Pb2HgCl6 (P-62m), start: r²SCAN
functional: GW (G₀W₀@r2SCAN)
theoretical energy band gap: 3.77 eV

Fe3 O12 Pb1 Sr4 (Im-3)
functional: DFT (PBE)
theoretical energy band gap: 0.00 eV

Sm2O2Se (P-3m1)
functional: DFT (PBE)
remark: 4f levels left out
theoretical energy band gap: 2.14 eV

Th2Ni3Si2 (Cmcm)
functional: r2SCAN meta-GGA
theoretical energy band gap: 0.00 eV

Li2ErBiTe4 (R-3m)
functional: HSE06 hybrid DFT
remark: 4f levels left out
theoretical energy band gap: 1.55 eV

Cd1 La1 Rb1 Te3 (Cmcm)
functional: HSE06 hybrid DFT
theoretical energy band gap: 2.38 eV

Co1 V5 Zr3 (Imma)
functional: r2SCAN meta-GGA
theoretical energy band gap: 0.00 eV

As1 Au1 Si1 (Cc)
functional: HSE06 hybrid DFT
theoretical energy band gap: 0.75 eV

Hg1 O3 Sb1 (P-31m)
functional: HSE06 hybrid DFT
theoretical energy band gap: 1.91 eV

Co1 Ge1 S3 (P4_2/mcm)
functional: r2SCAN meta-GGA
theoretical energy band gap: 0.93 eV

Br9 Cs3 N2 (Cm)
functional: r2SCAN meta-GGA
theoretical energy band gap: 1.65 eV

F6 Sn1 Sr1 (R-3)
functional: HSE06 hybrid DFT
theoretical energy band gap: 8.12 eV

O6 Rh1 Sr2 Ta1 (I4/m)
functional: HSE06 hybrid DFT
theoretical energy band gap: 3.06 eV

ordered AlAs0.5P0.5 (I-42d)
functional: HSE06 with spin-orbit coupling
theoretical energy band gap: 2.09 eV

LiTl2F3 (Cmcm)
functional: HSEsol
theoretical energy band gap: 3.20 eV

Hf1 I6 K2 (Fm-3m)
functional: an optimally tuned hybrid with spin-orbit coupling
theoretical energy band gap: 3.86 eV

ordered Rb0.75K1.25O (P-43m)
functional: evGW0
theoretical energy band gap: 3.49 eV

Hf1 Lu1 O6 Ta1 (P-6)
functional: r2SCAN meta-GGA
theoretical energy band gap: 2.99 eV

K2TlAc3Se6 (C2/m)
functional: r2SCAN+rVV10
theoretical energy band gap: 2.52 eV

Cl3 Mg1 Na1 (R-3)
functional: DD-r2SCANH
theoretical energy band gap: 9.05 eV

As2 P1 Si3 (Amm2)
functional: HSE06 hybrid DFT
theoretical energy band gap: 2.03 eV

Bi2TeO6 (R-3)
functional: HSE06 hybrid DFT
theoretical energy band gap: 4.06 eV

titanium trisulphide (P2_1/m)
functional: HSE06 hybrid DFT
theoretical energy band gap: 1.09 eV
lab value: band gap 1.3 eV

Bi1 I1 La4 O4 (Pmmn)
functional: HSE06 hybrid DFT
theoretical energy band gap: 0.54 eV

BeGeAs2 (I-42d)
functional: r2SCANh
theoretical energy band gap: 1.38 eV

Bi4 Pd1 Rh1 (I422)
functional: r2SCAN meta-GGA
theoretical energy band gap: 0.00 eV

ZrIBr (R3m)
functional: DD-r2SCANH with spin-orbit coupling
theoretical energy band gap: 1.10 eV

Cl6 Cs2 In1 Sb1 (R-3)
functional: HSE06 hybrid DFT
theoretical energy band gap: 1.39 eV

H6 Li1 Mg1 Ni2 (Fm-3m)
functional: r2SCAN meta-GGA
theoretical energy band gap: 0.00 eV

As1 Be1 Na1 (P-6m2)
functional: HSEsol
theoretical energy band gap: 1.01 eV

Ba2 Co1 O4 (P2_1/c)
functional: PBE0
theoretical energy band gap: 3.90 eV

Ca4 La1 Sb1 Te4 (I4/m)
functional: an optimally tuned hybrid with spin-orbit coupling
theoretical energy band gap: 1.33 eV